When the (11-20) rhombohedral Ba1 F6 Os1 surface [R-3m, no. 166] (7.5 Å film) is calculated with r2SCAN+rVV10, the maximum atom-resolved spin moment is 1.176 μB.
When a neutral Zn vacancy in BeZnTe2 [P-4m2] (32-atom cell) is calculated with r2SCAN (remark: doubtful: the moment doesn't fit the electron count, so bands are partly filled on this k-mesh), the calculated largest E_g near the Fermi energy is 1.950 eV and the calculated energy gap between occupied and unoccupied states is 0.000 eV.
When CaLaIr4P4 [P4/mmm] is calculated with PET-OMat-S (machine-learned potential), the volume is 17.1 Å^3/atom.
When a neutral O interstitial in Sc10Ga3Bi3 [P-62m] (32-atom cell) is calculated with PBEsol, the mean density of states in a window of roughly ±0.4 eV centred on E_F is 0.746 states/eV per atom.
We ran rev-vdW-DF2 on rhombohedral Al1 P3 [R-3m, no. 166] (remark: doubtful: it includes the strain energy of another functional's geometry) and found that its E_f is -0.26 eV per atom.
We ran PBEsol on a neutral ruthenium-on-gold antisite defect (Ru_Au) in tetragonal Au2 Ru1 Y3 [P4/mmm, no. 123] (24-atom cell) and found that its mean density of states in a window of roughly ±0.4 eV centred on E_F is 0.532 states/eV per atom.
We ran PBEsol on a (101)-oriented slab of Mg5 Zr4 (about 8 Å thick ({103} on the underlying tetragonal axes), with In for the outermost Mg) and found that its mean nearest-neighbour distance is 2.936 Å, its out-of-plane distance between the outermost atoms is 5.479 Å and its shortest interatomic distance between a substituted site and the remainder of the film is 2.929 Å.
When tellurium substituting for antimony (Te_Sb) in triclinic Ga4 P3 Sb1 [P1, no. 1] (1 in 4) is calculated with r2SCAN, the a is 3.973 Å, the lattice constant b is 6.897 Å, the unit-cell edge length c is 6.915 Å, the average nearest-neighbor distance at the 4-coordinate dopant site is 2.676 Å and the change in cell volume per atom is 0.625 %.
We ran r2SCAN on the (010) surface of Sc5AlN6 [Cmmm] (6.6 Å film) and found that its E_surf is 1.22 J/m2.
When the (010) monoclinic Cd3 O2 S1 surface [Cc, no. 9] (11.3 Å film) is calculated with AM05 (remark: doubtful: it includes the strain energy of another functional's geometry), the E_surf is 0.56 J/m2.
When rhombohedral Al3 Rh1 S6 [R-3, no. 148] is calculated with r2SCAN+D3(BJ)-ATM, the directionally averaged hole effective mass (harmonic mean) is 2.328 m_e.
When a neutral F vacancy (5-fold site) in Fr2ZnF5 [P4/mmm] (32-atom cell) is calculated with r2SCAN, the mean density of states in a window of roughly ±0.4 eV centred on E_F is 0.554 states/eV per atom.
We ran PBEsol on the (110) tetragonal Au1 In3 Ti4 surface [P4/mmm, no. 123] (10.4 Å film) and found that its electron work function is 4.16 eV.
We ran GAM on cubic Ni2 Sc1 Zr1 [Fm-3m, no. 225] and found that its mean density of states in a window of roughly ±0.2 eV centred on E_F is 0.969 states/eV per atom, its Fermi-surface average of v_F is 3.693 10⁵ m/s, its polycrystalline shear modulus in the Voigt-Reuss-Hill approximation is 49.36 GPa, its isotropic Young's modulus in the Voigt–Reuss–Hill (VRH) scheme is 128.9 GPa, its second-order elastic constant C11 is 167.0 GPa and its second-order elastic constant C12 is 83.01 GPa.
We ran LDA on monoclinic Bi2 Cl2 Mg1 Mn1 S4 [C2/m, no. 12] (remark: not the ground state) and found that its maximum atom-resolved spin moment is 4.659 μB.
We ran TASK on a neutral hydrogen vacancy (V_H) in triclinic H1 In1 S1 [P-1, no. 2] (24-atom cell) (remark: doubtful: differences from other cells or methods may come from unequal k-meshes, smearings or other settings) and found that its maximum atom-resolved spin moment is 0.398 μB.
We ran TM on hexagonal Ge1 Sn2 Zr6 [P-62m, no. 189] and found that its mean density of states in a window of roughly ±0.4 eV centred on E_F is 0.603 states/eV per atom.
We ran HSE03 on the (100) tetragonal Au1 Cu1 Sn1 surface [I4/mmm, no. 139] (8.2 Å film) (remark: doubtful) and found that its mean density of states in a window of roughly ±0.2 eV centred on E_F is 0.315 states/eV per atom.
When a neutral tin vacancy (V_Sn) (next to 6 Ni) in hexagonal In1 Ni3 Sn5 [P6/mmm, no. 191] (27-atom cell, from the pure elements) is calculated with SOGGA11 (remark: doubtful: it includes the strain energy of another functional's geometry), the defect formation energy is 2.47 eV.
When a neutral titanium vacancy (Vac_Ti) (site 3 of 3) in monoclinic O8 Ti4 V1 [C2/m, no. 12] (26-atom cell, from the pure elements) is calculated with PBEsol (remark: doubtful), the defect formation energy is 3.39 eV.
We ran r2SCAN on arsenic substituting for sulfur (As_S) in tetragonal Ag2 Cu1 S4 Sn1 [I-4, no. 82] (25% As) and found that its a is 5.670 Å, its unit-cell edge length c is 11.30 Å, its average nearest-neighbor distance at the 4-coordinate dopant site is 2.507 Å and its change in cell volume per atom is 2.222 %.
We ran HSEsol on the (001) triclinic Cs2 Ge2 Hg3 S8 surface [P-1, no. 2] (8.5 Å film) and found that its calculated E_g is 2.99 eV.
We ran LAK on iridium substituting for germanium (Ir_Ge) in A15 Nb3Ge [Pm-3n, no. 223] (6.25% Ir) and found that its mean density of states in a window of roughly ±0.4 eV centred on E_F is 0.906 states/eV per atom.
When the (100) tetragonal S1 Se2 Te2 Zn5 surface [I-4m2, no. 119] (6.1 Å film) is calculated with HSE06, the ionization energy is 5.69 eV.
When the (010) surface of K2Li2ThS4 [C2/m] (4.1 Å film) is calculated with HISS, the calculated E_g is 4.01 eV.
When Mo4CoGaS8 [F-43m] is calculated with PBEsol, the volume is 16.8 Å^3/atom.
When the (110) tetragonal Ru4 Sc3 V1 surface [P4/mmm, no. 123] (10.9 Å film) is calculated with HSE06 (remark: doubtful: it includes the strain energy of another functional's geometry), the E_surf is 2.22 J/m2.
When a neutral chlorine vacancy (V_Cl) in a sheet of Ca1 Cl2 O4 (28-atom cell) is calculated with optB88-vdW, the total spin magnetic moment of the cell is 1 μB and the maximum atom-resolved spin moment is 0.479 μB.
When monoclinic As5 Sb3 Sc10 Se2 [Pm, no. 6] is calculated with r2SCAN, the average distance from Sb to its 6 nearest neighbors is 2.859 Å and the average distance from As to its 6 nearest neighbors is 2.763 Å.
When Ag substituting for Au (next to 8 Au and 4 Nb) in NbAu3 [P4/mmm] (1 in 24) is calculated with HSE06, the mean density of states in a window of roughly ±0.4 eV centred on E_F is 0.451 states/eV per atom.
When the (010) monoclinic Al1 Co2 Cu1 Pt4 surface [Cm, no. 8] (5.4 Å film) is calculated with PBEsol, the E_surf is 2.13 J/m2.
We ran PBEsol on the (11-20) trigonal C1 Cr1 N1 W1 surface [P3m1, no. 156] (4.2 Å film) and found that its electron work function is 4.50 eV.